Simulation summary

a free-standing (111) film of 6 cation layers cut from polar orthorhombic (Pca21) Hf0.5Zr0.5O2, polar axis c, Hf and Zr in alternate planes, with 1 × (OH⁻ added on the positive face and H⁺ added on the negative face), doped with 1 Sr for Hf and 1 O vacancy per 45 Å² cell, dopants in the outermost cation layer at the polarization's negative face; one-shot HSE06 on r²SCAN+rVV10 orbitals and geometries (remark: not checked against measurements; includes a lasting rearrangement of the host); dopant formation energy with rock-salt SrO as source and monoclinic HfO2 as sink: -1.408 eV per Sr
M-phase (P21/c) ZrO2 (001) film with 6 layers of metal ions and vacuum on both sides, 2×1 cell, bare, doped with 1 Sr for Zr and 1 O vacancy per 54 Å² cell, dopants in the second cation layer; r²SCAN+rVV10 (remark: not checked against measurements); dopant formation energy with rock-salt SrO as source and monoclinic ZrO2 as sink: 0.349 eV per Sr; doping-induced change in the vacuum level difference (dopant-side surface minus opposite surface): -1.02 eV